{"compound": "BaMg(CO3)2", "space_group": "R-3c", "system": "electrons", "method": "r2SCAN + spin-orbit coupling", "highest power factor over relaxation time (300 K) [×10¹⁰ W/(m K² s)]": 6.7, "highest power factor over relaxation time (600 K) [×10¹⁰ W/(m K² s)]": 19, "highest power factor over relaxation time (900 K) [×10¹⁰ W/(m K² s)]": 32}
{"compound": "AlIn3F6", "space_group": "Fmmm", "system": "n-type carriers", "method": "r2SCAN + spin-orbit coupling", "highest power factor over relaxation time (300 K) [×10¹⁰ W/(m K² s)]": 22, "highest power factor over relaxation time (600 K) [×10¹⁰ W/(m K² s)]": 50, "highest power factor over relaxation time (900 K) [×10¹⁰ W/(m K² s)]": 75}
{"compound": "PbCuTm", "space_group": "P63mc", "system": "valence-band holes", "method": "r2SCAN + spin-orbit coupling", "remark": "The undoped crystal's own electrons and holes change the coefficient by 10 μV/K or more up to 10²⁰ per cm³ at 300 K, up to 10²¹ at 600 K and up to 10²¹ at 900 K, and the second set's often at heavier doping and lower temperature too. Those values, of which some even have their sign reversed, hang on the overlap, and on giving electrons and holes the same relaxation time. r2SCAN can close a real gap. In the DFT code and without spin-orbit coupling, HSE06 gives these bands no gap", "highest power factor over relaxation time (300 K) [×10¹⁰ W/(m K² s)]": 0.091, "highest power factor over relaxation time (600 K) [×10¹⁰ W/(m K² s)]": 0.10, "highest power factor over relaxation time (900 K) [×10¹⁰ W/(m K² s)]": 0.12}
{"compound": "SrV2F12", "space_group": "P-4m2", "system": "electrons", "method": "r2SCAN + spin-orbit coupling", "remark": "The electrons are so heavy that they may hop rather than move in bands, which the calculation assumes", "highest power factor over relaxation time (300 K) [×10¹⁰ W/(m K² s)]": 8.5, "highest power factor over relaxation time (600 K) [×10¹⁰ W/(m K² s)]": 10, "highest power factor over relaxation time (900 K) [×10¹⁰ W/(m K² s)]": 8.4}
{"compound": "MgPTe3", "space_group": "C2/m", "system": "n-type carriers", "method": "HSE06 + spin-orbit coupling", "highest power factor over relaxation time (with a coefficient of at least 100 microvolt per K, 300 K) [×10¹⁰ W/(m K² s)]": 9.4}
{"compound": "GeB3", "space_group": "Imma", "system": "holes", "method": "r2SCAN + spin-orbit coupling", "highest power factor over relaxation time (300 K) [×10¹⁰ W/(m K² s)]": 26, "highest power factor over relaxation time (600 K) [×10¹⁰ W/(m K² s)]": 47, "highest power factor over relaxation time (900 K) [×10¹⁰ W/(m K² s)]": 57}
{"compound": "Sr3SiO", "space_group": "Imma", "system": "n-type carriers", "method": "HSE06 + spin-orbit coupling", "highest power factor over relaxation time (300 K) [×10¹⁰ W/(m K² s)]": 4.4, "highest power factor over relaxation time (600 K) [×10¹⁰ W/(m K² s)]": 12, "highest power factor over relaxation time (900 K) [×10¹⁰ W/(m K² s)]": 20}
{"compound": "GaBaSbO5", "space_group": "C2/c", "system": "n-type carriers", "method": "r2SCAN + spin-orbit coupling", "highest power factor over relaxation time (300 K) [×10¹⁰ W/(m K² s)]": 2.4, "highest power factor over relaxation time (600 K) [×10¹⁰ W/(m K² s)]": 6.6, "highest power factor over relaxation time (900 K) [×10¹⁰ W/(m K² s)]": 12}